Calculated properties

1. Si(100)-(2×1), with one Cl on each dimer atom, etch step (*Si)2SiCl2 → the surface without it + SiCl2(g) (SiCl2 leaving; once the site has reacted with 1 HCl), 1.18 nm² cell: transition-state theory on rev-vdW-DF2//r2SCAN+rVV10 (remark: r2SCAN+rVV10 missed its lab check on barriers; includes the strain of a crowded layer; the products lie above the transition state) base-10 logarithm of the rate constant over the barrier, in s⁻¹, at 25 °C -20.0, base-10 logarithm of the rate constant over the barrier, in s⁻¹, at 250 °C -5.6, base-10 logarithm of the rate constant over the barrier, in s⁻¹, at 600 °C 2.2